DFT results

At the HSE06 level, rhombohedral Be2PI [R3m, No. 160] shows a calculated band gap of 1.9 eV.
At the r2SCAN level, Ni(Fe) (4-fold site) in tetragonal Fe2Co3Ag3 [P4mm, No. 99] (Ni doping level: 25%) shows a density of states within about 0.4 eV of the Fermi level of 0.682 states/eV per atom, a spin polarisation near the Fermi level of -60.21 %, a net spin moment of the cell of 20.53 μB and a largest spin moment on one atom of 3.120 μB.
At the revPBE+D3 level, Hg(i) (q = 0) in tetragonal Hg4S2TeSe [P-4m2, No. 115] (simulation box of 32 atoms) shows a calculated gap between filled and empty levels of 0.000 eV.
At the PBE level, the (100) surface of HfSnO4 [Cmmm] (6.8 Å film) shows an electron affinity of 5.8 eV.
According to PBEsol, the (11-20) facet of rhombohedral BiAlO3 [R3c, No. 161] (8.0 Å thick) has an electron affinity of 3.6 eV.
At the LDA level, the (001) facet of tetragonal Ba2IrO4 [I4/mmm, No. 139] (6.5 Å thick) shows a surface energy of 0.6 J/m2.
According to PBEsol, a sheet of CoNiO4 [P2/m] (2 layers) has a work function of 7.6 eV.
At the PBEsol level, a sheet of W2S3Se [Cm] (3 layers) (remark: doubtful) shows an ionization potential of 5.4 eV.